Computed values

LaRe4GeSi (Amm2) | r2SCAN | reflectivity at 450 nm: 49 % | reflectivity at 550 nm: 44 % | reflectivity at 633 nm: 43 % | reflectivity at 650 nm: 43 %
Ag2Au6Zn3 (C2/m) | r2SCAN | abs. cross section per particle volume (small sphere in water, 400–700 nm): 26 μm²/μm³ | abs. cross section per particle volume (small sphere in water, 700–1350 nm): 1.5 μm²/μm³
C6H20Br2N2O2 (P-1) | r2SCAN+rVV10 | occupation n_2p per N atom: 3.0 | occupied N 2p band centre relative to the VBM: -6.76 eV | occupation n_4p per Br atom: 5.7 | occupied Br 4p band centre relative to the VBM: -0.34 eV
Y3Ag3TiSe8 (R-3m) | r2SCAN+rVV10 shifted to the HSE06 gap | no(589 nm): 3.39 | nc(589 nm): 3.25
CuSc2SbO6 (R3) | r2SCAN | modulus of the antimony nuclear quadrupole coupling e²Qq/h: 32.6 MHz | highest-frequency Sb NQR line: 9.77 MHz
MgCu (Pm-3m) | r2SCAN | Cu 3d PDOS at EF (states/eV/Cu atom): 0.054
Zr8Si (I4/mmm) | r2SCAN | resistivity × MFP, worst axis: 17.5 ×10⁻¹⁶ Ω m²
C11H10N2O5 (P-1) | r2SCAN+rVV10 | bulk modulus B: 15 GPa
Zr3CdH (Pm-3m) | r2SCAN | CIE 1976 lightness: 77 | redness (a*): 7 | CIELAB b*: 9 | C* value in CIELAB color space: 11
Ta4ZnC3 (P6_3/mmc) | r2SCAN | resistivity × MFP, worst axis: 166 ×10⁻¹⁶ Ω m²
Na3MnAs2 (Ibam) | r2SCAN | average volume per atom: 23.9 Å³ per atom
CuAu12Al6 (R-3) | r2SCAN | CIE 1976 lightness: 88 | redness (a*): -1 | CIELAB b*: 2 | C* value in CIELAB color space: 2
LiYBe2H8 (P-3m1) | HSE06 | theoretical E_gap: 4.31 eV
ThNi4Cd (F-43m) | r2SCAN | CIE 1976 lightness: 77 | redness (a*): 1 | CIELAB b*: 5 | C* value in CIELAB color space: 5
Ca4Mg3FeSi8O24 (P1) | r2SCAN+U | mean Bader charge on calcium atoms: 1.63 e | mean Bader charge on magnesium atoms: 1.77 e | mean Bader charge on iron atoms: 1.51 e | mean Bader charge on silicon atoms: 3.32 e | mean Bader charge on oxygen atoms: -1.66 e
monoclinic GaAlO3 | r2SCAN | shear modulus: 95.5 GPa | Young's modulus: 246 GPa | negative ratio of transverse to axial strain: 0.29 | ρ: 4.89 g cm⁻³ | incompressibility K: 192 GPa | Ranganathan–Ostoja-Starzewski anisotropy index: 0.92
La4CoAg (C2/c) | r2SCAN | mean La Bader volume: 30.3 Å³ | mean Co Bader volume: 22.3 Å³ | mean Ag Bader volume: 34.8 Å³
NiAlP (F-43m) | r2SCAN | heat of formation: -0.56 eV per atom
GdTeBr (Pmmn) | HSE06 | theoretical min. direct gap: 2.21 eV | bandgap calculated with spin–orbit coupling (SOC): 1.93 eV
rock-salt europium monoxide | r2SCAN | first-neighbor distance r(Eu–O): 2.52 angstrom
DyMoC2 (Pnma) | r2SCAN | CIE 1976 lightness: 75 | redness (a*): 2 | CIELAB b*: 1 | C* value in CIELAB color space: 3
Zr2Au (C2/m) | r2SCAN | CIE 1976 lightness: 79 | redness (a*): 1 | CIELAB b*: 2 | C* value in CIELAB color space: 2
Pt5Cu6Ag (Cmmm) | r2SCAN | average volume per atom: 13.6 Å³ per atom
CoZn (P4/nmm) | r2SCAN | occupation n_3d per Co atom: 7.8 | band center ε_3d − EF of occupied Co states: -2.87 eV | occupation n_3d per Zn atom: 10 | band center ε_3d − EF of occupied Zn states: -7.79 eV
MgZn3Se4 (I-42m) | r2SCAN | mean Mg Bader volume: 6.8 Å³ | mean Zn Bader volume: 14.8 Å³ | mean Se Bader volume: 34.4 Å³
AgTeO4 (Cccm) | r2SCAN shifted to the HSE06 gap | refractive index along the a axis at 589 nm: 2.16 | real part of the refractive index for E ∥ b at 589 nm: 2.03 | nc(589 nm): 2.65
KBaTaS4 (P21/m) | r2SCAN+rVV10 | mean K Bader volume: 22.2 Å³ | mean Ba Bader volume: 26.9 Å³ | mean Ta Bader volume: 14.4 Å³ | mean S Bader volume: 35.6 Å³
IrPdAl2 (P4/mmm) | r2SCAN | heat of formation: -0.96 eV per atom
CdH2SBr2 (Cmc2_1) | r2SCAN + SOC | spin splitting ΔEVB: 38 meV | α (VB spin splitting): 0.17 eV Å | conduction band spin-splitting energy: 0.00 meV | k-linear conduction-band spin-splitting coefficient: 0.08 eV Å
LiCuIn2Te4 (I-4) | r2SCAN+rVV10 | first-neighbor distance r(Cu–Te): 2.58 angstrom | first-neighbor distance r(Li–Te): 2.71 angstrom | first-neighbor distance r(In–Te): 2.80 angstrom
Cr3Ru (P4/mmm) | r2SCAN | occupation n_3d per Cr atom: 5.0 | band center ε_3d − EF of occupied Cr states: -2.75 eV | occupation n_4d per Ru atom: 7.3 | band center ε_4d − EF of occupied Ru states: -3.19 eV
MgNiRhO4 (Imma) | r2SCAN+U | magnetic moment per atom: 0.14 μ_B/atom